DFT results

We ran harmonic transition-state theory on rev-vdW-DF2 on the reaction CH3CH(CH3)NC(CH3)O* + O* → CH3C(CH3)NC(CH3)O* + OH* on Cu(111) (remark: this method missed its lab check on barriers) and found that its common logarithm of the rate constant of the forward reaction in s⁻¹ per site, at 200 °C and unit coverages is 4.7, its common logarithm of the rate constant of the forward reaction in s⁻¹ per site, at 300 °C and unit coverages is 6.1, its common logarithm of the rate constant of the forward reaction in s⁻¹ per site, at 400 °C and unit coverages is 7.1 and its log10 k_b (s⁻¹ per site, unit coverages) at 300 °C is 8.4.
When the S_Al defect 2.5 Å beneath the Al/Sc-terminated (111) surface of Al3Sc is calculated with RPBE on rescaled rev-vdW-DF2 geometries (remark: the same calculation in rev-vdW-DF2 missed its lab check on pure metals), the energy to replace one aluminum atom with sulfur, using gaseous H2S minus H2 as the source and solid aluminum as the sink is 0.30 eV and the segregation energy relative to the equivalent site 4.9 Å below the surface (negative if this site is favored) is -0.35 eV.